ZrMo₆P₄ in P6̄m2
functional: TASK
D(E) averaged from about 0.4 eV below to about 0.4 eV above E_F: 0.614 states/eV per atom

MoCo₂Al in Fm3̄m, spins parallel
functional: GGA-PBEsol
D(E) averaged from about 0.4 eV below to about 0.4 eV above E_F: 1.096 states/eV per atom
spin polarization near E_F: -7.70 %
largest local magnetic moment (spin contribution): 1.052 μB

Ir₂Rh₄Al₃Ga₃ in Pmmm
functional: AM05
D(E) averaged from about 0.4 eV below to about 0.4 eV above E_F: 0.378 states/eV per atom

OsSb₆O₁₂ in R3̄
functional: optPBE-vdW
D(E) averaged from about 0.4 eV below to about 0.4 eV above E_F: 0.337 states/eV per atom

Sn₄SSe₆Te in P3m1
functional: HSE06+D3(BJ)
D(E) averaged from about 0.4 eV below to about 0.4 eV above E_F: 0.089 states/eV per atom

Mn₂HfZr₂S₈ in C2/m
functional: LDA (VWN)
D(E) averaged from about 0.4 eV below to about 0.4 eV above E_F: 0.285 states/eV per atom
spin polarization near E_F: -0.26 %
largest local magnetic moment (spin contribution): 3.902 μB

IrGe₄ in P3₁21, +1% uniaxial strain along [11-20]
functional: r²SCAN
D(E) averaged from about 0.4 eV below to about 0.4 eV above E_F: 0.205 states/eV per atom
E(ε) − E(0): 0.796 meV per atom
axial stress under uniaxial loading (tensile positive): 1.503 GPa

SbAs in C2/c
functional: HSE12s
remark: doubtful: the cells may differ in a second way, such as a distortion that only some of them made, so their differences needn't come from the stated change
D(E) averaged from about 0.4 eV below to about 0.4 eV above E_F: 0.122 states/eV per atom

TaNb₃As₄Se₄ in C2, at 10 GPa
functional: r2SCAN+SOC
D(E) averaged from about 0.4 eV below to about 0.4 eV above E_F: 0.547 states/eV per atom

W₃TaS₂Se₄Te₂ in P3m1
functional: r²SCAN
D(E) averaged from about 0.4 eV below to about 0.4 eV above E_F: 0.277 states/eV per atom

CuAg₃Si₂Se₆ in P1
functional: MS-PBEl
D(E) averaged from about 0.4 eV below to about 0.4 eV above E_F: 0.117 states/eV per atom

RuCo₂Ni₂Si₁₀ in R3m, -1.2% uniaxial strain along [0001]
functional: r²SCAN
D(E) averaged from about 0.4 eV below to about 0.4 eV above E_F: 0.254 states/eV per atom
E(ε) − E(0): 1.024 meV per atom
axial stress under uniaxial loading (tensile positive): -2.109 GPa